DFT results

When the (11-20) surface of HgCd2S2Se (P3m1) (8.5 Å film) is calculated with PBE, the surface energy γ is 0.2 J m-2.
We ran PBEsol on the (110) surface of FeNi3B2 (Fmm2) (7.2 Å film) (remark: not the ground state) and found that its surface energy γ is 2.8 J m-2.
When trigonal GaAlAsSb(11-20) (P3m1) (4.2-Å-thick slab) is calculated with PBE, the surface energy γ is 0.4 J m-2.
When tetragonal RuNiSi<sub>4</sub>(101) (P4/mmm) (9.6-Å-thick slab) is calculated with r2SCAN (remark: doubtful: it includes the strain energy of another functional's geometry), the surface energy γ is 1.3 J m-2.
When orthorhombic Al<sub>2</sub>Cu(001) (Immm) (8.3-Å-thick slab) is calculated with EAM (force field), the surface energy γ is 1.1 J m-2.
We ran vdW-DF-cx on the (101) surface of CuO (P42/mmc) (5.0 Å film) (remark: doubtful: it includes the strain energy of another functional's geometry) and found that its surface energy γ is 0.8 J m-2.
We ran MACE-MPA-0 (machine-learned potential) on rhombohedral PdNi(11-20) (R-3m) (6.6-Å-thick slab) and found that its surface energy γ is 1.7 J m-2.
When the (110) surface of Mg4ZnO5 (C2/m) (8.5 Å film) is calculated with PBE (remark: doubtful: it includes the strain energy of another functional's geometry), the surface energy γ is 2.4 J m-2.
When monoclinic GeSiO<sub>4</sub>(001) (P2<sub>1</sub>/c) (9.3-Å-thick slab) is calculated with PBEsol, the surface energy γ is 1.8 J m-2.
When the (11-20) surface of Cd2SSe (R3m) (6.4 Å film) is calculated with LDA (remark: doubtful: it includes the strain energy of another functional's geometry), the surface energy γ is 0.5 J m-2.
When cubic columbium carbide(110) (12.6-Å-thick slab) is calculated with PET-MAD-S 1.6 (machine-learned potential), the surface energy γ is 3.3 J m-2. Experimentally, NbC (Fm-3m) has a mean surface energy of 2.35 J/m².
When the (110) surface of Cu (Fm-3m) (6.3 Å film) is calculated with WC (remark: doubtful: it includes the strain energy of another functional's geometry), the surface energy γ is 1.9 J m-2. Experiment gives Cu (Fm-3m) a mean surface energy of 1.7 J/m² (solid-vapor).